First-principles data

* amorphous ternary oxide containing gallium and zinc in a mole ratio of 1 to 5, 78 O atoms, defect-free, quenched sample 4: DFT-r2SCAN (remark: such values missed their lab check; a learned potential made the glass) mean absolute C_Q(¹⁷O) (all sites) 3.04 MHz, ⟨abs(C_Q)⟩ of ¹⁷O over the 25 sites with 3 metal–O bonds each 4.48 MHz, ⟨abs(C_Q)⟩ of ¹⁷O over the 53 sites with 4 metal–O bonds each 2.36 MHz